When interstitial H in amorphous InGaZnO4 (mean over 3 sites with 3 In around the hydroxyl's O) is calculated with HSE06 (remark: a learned potential made the glass; not checked against measurements), the minimum single-hop proton migration barrier to another O, q = +1 is 0.55 eV.
When interstitial H in amorphous Ga-Zn oxide (Ga:Zn = 1:5) (mean over 16 sites with 3 Zn around the hydroxyl's O) is calculated with HSE06 (remark: a learned potential made the glass; not checked against measurements), the minimum single-hop proton migration barrier to another O, q = +1 is 0.81 eV.